Simulation summary

Crystal & Space group & Functional & Mean distance from Mg to its 8 nearest neighbours [Å] \\
\hline
triclinic CaMgGe4O10 & P1 & r2SCAN meta-GGA & 2.425 \\
Ca2MgCdF8 & Pmm2 & DFT (PBE) & 2.235 \\